Simulation summary

1. silicon [Fd-3m, No. 227], (111) cleavage with H occupying interstitial sites on the fracture plane, 3.9 H atoms/nm² (1 per 2 primitive surface cells), charge-neutral supercell, cleaved between atomic layers 2.36 Å apart: r2SCAN rigid separation energy (rigidly separated, far apart) 1.776 J/m²
2. cobalt [P6_3/mmc, No. 194], cleavage fracture on a (0001) plane decorated with Fe_Co substitutional defects, 4.78 Fe atoms/nm² (1 per 4 primitive surface cells), charge-neutral supercell, cleaved between atomic layers 1.98 Å apart: PBEsol rigid separation energy (at a rigid opening of 2.2 Å) 4.736 J/m², rigid separation energy (rigidly separated, far apart) 5.108 J/m²
3. copper [Fm-3m, No. 225], decohesion between adjacent (310) planes, split where the atomic layer spacing is 0.56 Å: r2SCAN rigid separation energy (at a rigid opening of 1.4 Å) 2.556 J/m², rigid separation energy (at a rigid opening of 1.9 Å) 3.141 J/m², rigid separation energy (at a rigid opening of 2.6 Å) 3.584 J/m², rigid separation energy (at a rigid opening of 3.6 Å) 3.824 J/m², rigid separation energy (rigidly separated, far apart) 3.909 J/m²
4. aluminum [Fm-3m, No. 225], cleavage fracture on a (111) plane decorated with Hf_Al substitutional defects, 3.63 Hf atoms/nm² (1 per 4 primitive surface cells), charge-neutral supercell, cleaved between atomic layers 2.30 Å apart: r2SCAN rigid separation energy (at a rigid opening of 0.25 Å) 0.156 J/m², rigid separation energy (at a rigid opening of 0.45 Å) 0.421 J/m², rigid separation energy (at a rigid opening of 0.52 Å) 0.522 J/m², rigid separation energy (at a rigid opening of 0.65 Å) 0.710 J/m², rigid separation energy (at a rigid opening of 0.9 Å) 1.037 J/m², rigid separation energy (at a rigid opening of 1.4 Å) 1.518 J/m²